Within r2SCAN ΔSCF, an O atom (neighbours Ga at 2.11 Å (which has 5 O), In at 2.16 Å (5 O), In at 2.18 Å (5 O), In at 2.20 Å (6 O); 3.09 Å from the defect) at an O vacancy (charge +2; the missing O was bonded to 1 Ga and 2 Zn; nearest metals Zn at 2.1 Å, Ga at 2.1 Å, Zn at 2.9 Å, In at 2.9 Å and Ga at 3.1 Å) in a-InGaZnO<sub>4</sub> obtained at a quenching rate of 3 K ps⁻¹ (remark: not checked against measurements; a learned potential made the glass; includes a lasting rearrangement of the glass; without the cell's charged background, about 0.2 eV higher per unit of positive charge) is found to have an O 1s core-level shift (CLS) from the mean O binding energy in the pristine film of -0.42 eV.
Within PBEsol ΔSCF on HSE06 geometries, an O atom (bonded to 2 Si at 1.61 to 1.63 Å with an angle of 147°; 2.6 Å into the amorphous SiO2 from the Si0.5Ge0.5/SiO2 interface at the channel's lower face) in a stack of HfO<sub>2</sub>/SiO<sub>2</sub> gate stack on Si<sub>0.5</sub>Ge<sub>0.5</sub>(001) biaxially strained to Si (remark: atoms' shifts narrowly missed their lab check; one small model of the interface; the alloy is an ordered stand-in) is found to have an O 1s XPS chemical shift referenced to the mean line in the interior of the amorphous SiO<sub>2</sub> above the channel of -0.08 eV, an oxygen 1s chemical shift excluding final-state screening, referred to the average photoemission line inside the amorphous SiO<sub>2</sub> on the upper surface of the channel of 0.01 eV and a core-hole relaxation part of the O 1s chemical shift with respect to the interior average of the amorphous SiO<sub>2</sub> on the channel's upper surface of -0.09 eV.
Within r2SCAN ΔSCF, an O atom (neighbours Ga at 1.84 Å (which has 4 O), In at 2.16 Å (6 O), In at 2.18 Å (6 O), In at 2.52 Å (6 O)) in non-crystalline In-Ga oxide of metal composition In:Ga = 3:1 (quenched, defect-free, sample ID 5) (remark: not checked against measurements; a learned potential made the glass) is found to have an O 1s core-level shift (CLS) from the mean O binding energy in the pristine film of 0.53 eV.
Within r2SCAN ΔSCF, an O atom (neighbours Ga at 1.82 Å (which has 4 O), Zn at 1.93 Å (4 O), Zn at 1.97 Å (3 O); 3.02 Å from the defect) at interstitial H (charge -1; as H on metal; nearest metals Zn at 1.6 Å, Zn at 1.8 Å, Ga at 2.8 Å, Zn at 2.9 Å and Zn at 2.9 Å) in non-crystalline Ga-Zn oxide of metal composition Ga:Zn = 1:1 (remark: not checked against measurements; a learned potential made the glass; usually not the lowest form at this charge; without the cell's charged background, about 0.2 eV higher per unit of positive charge) is found to have an O 1s core-level shift (CLS) from the mean O binding energy in the pristine film of -0.61 eV.
Within r2SCAN ΔSCF on HSE06 geometries, an O atom (bonded to 3 La at 2.25 to 2.35 Å; 3.8 Å from the defect's centre; 6.1 Å into the amorphous La2O3 from the interface) at an O vacancy (charge 0; 3.5 Å into the amorphous La2O3 from the interface) in a stack of a-La<sub>2</sub>O<sub>3</sub>/a-HfO<sub>2</sub> stack (remark: atoms' shifts narrowly missed their lab check; one small model of the interface; includes a wider rearrangement of the stack; atoms move off their sites; the atoms were relaxed in a higher electronic state) is found to have a XPS binding-energy shift of O 1s from the same atom's defect-free value of 0.05 eV.
Within PBEsol ΔSCF on HSE06+D3(BJ) geometries, an O atom (bonded to 3 Hf at 1.98 to 2.20 Å; 2.4 Å from the defect's centre; 2.6 Å into the amorphous HfO2 from the interface) at an O dangling bond (backed by three Hf) (charge -1; 1.5 Å into the amorphous HfO2 from the interface) in a stack of amorphous HfO2 on monolayer MoS2 (remark: atoms' shifts narrowly missed their lab check; one small model of the interface) is found to have a XPS binding-energy shift of O 1s from the same atom's defect-free value of -0.17 eV, an O 1s binding-energy shift excluding final-state screening, vs. the same atom with no defect of -0.20 eV and an O 1s chemical shift due to final-state effects, relative to the same atom in the defect-free system of 0.03 eV.
A surface O atom (bonded to 3 La, and to Ti of the adsorbate; 1.0 Å below the adsorbate-free surface's top heavy atom) beside the adsorbed product of the step O-H* + TiCl4 → O-TiCl3* + HCl on (0001) face of hexagonal-phase La<sub>2</sub>O<sub>3</sub> after hydroxylation, with OH at an areal density of 10.0 nm⁻² (adsorbed at a surface density of 0.83 × 10¹⁴ per cm²) was studied in HSE06 ΔSCF on r2SCAN+rVV10 geometries (remark: its lab check passed, but had no case like this; one of several forms of this termination; the surface is metastable, as it has a lower form; the substrate's O line converged slowly; the product may have lower forms; a little less sure, as it converged slowly), where its ΔE<sub>B</sub>(O 1s) relative to the substrate line equals 1.53 eV.
Within PBEsol ΔSCF on r2SCAN geometries, Au on Ge's site in rutile GeO2 [P42/mnm] (charge +1, atom: O with 2 Ge at 1.88 to 1.93 Å and 1 Au at 1.97 Å, 2.0 Å from the defect) (remark: such values missed their lab check; less sure, as charge may have moved towards the hole) is found to have a ΔE<sub>B</sub>(O 1s) relative to the perfect crystal of 0.53 eV.